DFT results

With DFT (LDA), we obtain for LaCoH6 (R-3m) (-0.5% biaxial strain in the (0001) plane) a static dielectric constant κ of 27.9. Calculations on ordered Mg0.25Zn0.25Hg0.5O (P-1) with SevenNet-0 (machine-learned potential) yield a V/N of 13.8 Å^3/atom. Calculations on LaPtSb (F-43m) with DFT (LDA) yield a bulk modulus of 102 GPa. Calculations on CuHgTlTe3 (Cm) (using the CuHgInTe3 cell parameters) with DFT (r2SCAN) yield a mean NN distance of 2.649 Å and an average distance from the Tl site to its 4 nearest neighbors of 2.885 Å. With WC, we obtain for LiClF2 (C2/m) a theoretical electronic band gap of 1.83 eV. With MACE-MPA-0 (machine-learned potential), we obtain for Pt8Pd3Au (C2/m) a VRH shear modulus G of 52.79 GPa, a Young's modulus E in the Hill approximation of 146.2 GPa, a highest Gamma-point phonon wavenumber of the calculated cell of 198.5 cm^-1, an E_mix (ref. Pt2Pd and Pt2Au, both I4/mmm) of -1.187 meV atom⁻¹, a Poisson's ratio (Hill) of 0.385 and a longitudinal sound speed in the polycrystalline material of 3.933 km s⁻¹. With SCAN, we obtain for ordered Mg0.5Cd0.5GeP2 (I-4) (remark: doubtful: it includes the strain energy of another functional's geometry) a ΔEf of -0.27 eV per atom. Calculations on ordered CdS0.2Te0.8 (R3m) (+1.6% axial strain along [1-100] at fixed cross-section) with DFT-PBEsol yield a theoretical direct gap Eg,dir of 0.230 eV. With DFT-PBEsol, we obtain for AgCu2I4 (P-42m) a bulk modulus of 24 GPa. Calculations on Cu2MnTiS2Se2 (Fmm2) with PBEsol+SOC (remark: not the ground state) yield a largest single-site spin moment (m_max) of 4.169 μ_B and a maximum absolute local orbital moment of 0.010 μ_B. With DFT (LDA), we obtain for Zr4RuAlC2 (P-6m2) a ΔEf of -0.59 eV per atom. With mTASK, we obtain for Mg2AuAs (Fm-3m) a theoretical electronic band gap of 0.00 eV. Calculations on TaTe4 (P4/mcc) with BEEF-vdW (remark: without LO-TO splitting) yield a maximum zone-center phonon frequency (no LO-TO splitting) of 171 cm^-1. With r²SCAN+rVV10+SOC, we obtain for PbSb2S4 (R-3m) a V/N of 24.8 Å^3/atom. Calculations on RuPtO4 (Cmmm) ((001) in-plane biaxial strain of -1.2%) with DFT-PBEsol yield a lowest zone-centre optic mode frequency (negative when imaginary) of 55.40 cm^-1. Calculations on ordered Sn0.5Ge0.25Si0.25 (P-4m2) with PET-OMAD-S (machine-learned potential) yield a VRH shear modulus G of 27.50 GPa, a Young's modulus E in the Hill approximation of 70.54 GPa, a second-order elastic constant C11 of 95.54 GPa, a second-order elastic constant C12 of 25.35 GPa, a second-order elastic constant C13 of 41.44 GPa and a second-order elastic constant C33 of 78.91 GPa.